First-principles data

crystal & symmetry & system & theory & area-weighted mean surface energy from the Wulff construction [J/m^2] & dominant facet family's share of the equilibrium crystal shape (ECS) area [%] & flatness of the equilibrium crystal shape & elongation ratio of the Wulff shape & sphericity of the Wulff shape & E$_{f}$ of a 5 nm nanoparticle [eV atom⁻¹] \\
\hline
Ga$_{4}$Ti$_{8}$N & #123 & face: (0 0 1) & r2SCAN meta-GGA & 1.97 & 28 & 1 & 1.01 & 0.94 & -0.456 \\